Calculated properties

[PBEsol] Mn3Nb2Ti in #123: V/N = 13 Å³ per atom
[GAM] samarium oxide bromide (SmOBr) in #129: magnetization M = 1.7 μ_B/atom
[PBEsol] ordered GaAs0.4Sb0.6 in #119: formation energy per atom = -0.2 eV/atom
[MACE-MPA-0 (machine-learned potential)] Ti5ZrO6 in #189: C44 = 57.92 GPa, ω_max(Γ) of the simulation cell = 479.0 1/cm, excess enthalpy over a mechanical mixture of P-62m TiO and P-62m ZrO = 0.923 meV atom⁻¹, Poisson's ratio (Voigt–Reuss–Hill average) = 0.341, aggregate compressional wave velocity VP = 6.810 km/s, isotropic aggregate VS = 3.344 km/s
[HSE06] α-cristobalite silicon dioxide, +2% axial strain in the [001] direction: calculated energy gap = 7.4 eV [observed: unstrained SiO2 (amorphous, fused silica): band gap 9.0 eV (298 K)]
[r²SCAN] K2CsTeH in #123: V/N = 35 Å³ per atom
[HSE06] C54 titanium disilicide in #70, +2.4% [100] uniaxial strain, lateral dimensions fixed: minimum optical phonon frequency ω_min at the Γ point (imaginary modes negative) = 179.1 1/cm
[r2SCAN+rVV10] InRh2Fe in #123, -4.5% axial strain in the [100] direction: V/N = 15 Å³ per atom
[PBEsol] MoTa2Si in #131: V/N = 16 Å³ per atom
[PBEsol] Sc4B2SbTe in #187, cell parameters taken from Sc4C2SbTe: DOS within ~0.2 eV of EF = 0.742 states/eV per atom
[DD-PBE0] Ca3GeO5 in #215: calculated Eg (direct) = 5.319 eV
[r²SCAN] In4AlSb5 in R3m: calculated Eg (direct) = 0.319 eV
[PBEsol+D3(BJ)] BaSr2O3 in P-3m1: calculated Eg (direct) = 2.641 eV
[PET-MAD-S 1.6 (machine-learned potential)] NiCu2In4 in R-3m, +3% biaxial strain in the (0001) plane, other dimensions held: energy relative to the unstrained structure = 16.74 meV atom⁻¹, ⟨σ∥⟩ (tension positive) = 4.308 GPa
[PBEsol] Al5Cu in #47: DOS within ~0.2 eV of EF = 0.348 states/eV per atom, intraband plasma frequency ωp (isotropic average) = 9.835 eV, ⟨ρλ⟩ (orientational average) = 6.440 10⁻¹⁶ Ω m²
[PET-OMAD-S (machine-learned potential)] Nb3CN2 in #8: K0 = 287 GPa
[r²SCAN] trirutile zinc tantalate, -1.5% axial strain in the [001] direction (remark: without LO-TO splitting): highest phonon wavenumber at q = 0 (without LO–TO splitting) = 892 1/cm
[OFR2] SnAg in #63: calculated energy gap = 0.0 eV
[PBEsol] Pd2BaGe in #166: ab-plane ρ × λ = 8.059 10⁻¹⁶ Ω m², bulk resistivity × MFP, c direction = 70.77 10⁻¹⁶ Ω m², Poisson's ratio (Voigt–Reuss–Hill average) = 0.350, aggregate compressional wave velocity VP = 3.541 km/s, isotropic aggregate VS = 1.700 km/s, Debye characteristic temperature from elastic data = 200.9 K
[HSE12] TiHf2S6 in #12: calculated Eg (direct) = 1.657 eV
[PBEsol] MoZr2Se3Te3 in #156 (remark: doubtful: it includes the strain energy of another functional's geometry): formation energy per atom = -0.8 eV/atom
[PBEsol] Hf2ZrGa3 in Cmmm, +2.25% biaxial strain in the (001) plane: minimum optical phonon frequency ω_min at the Γ point (imaginary modes negative) = 98.30 1/cm
[SOGGA] AlCoO3 in #148: V/N = 8 Å³ per atom
[r²SCAN] PbSnHg2As4 in #121: formation energy per atom = 0.0 eV/atom